Simulation summary

According to r2SCAN molecular dynamics, the recoil ejection of O from the surface of rearranged form of fluorinated wurtzite ZnO(10-10), with F (one trajectory with 7.284 eV imparted along the outward normal to O lying 1.73 Å below the uppermost atom and held to the surface by 3 O-Zn bonds, 1.34 nm² surface cell at 0 K) has a rise of the O (at 91 fs) of 3.50 Å.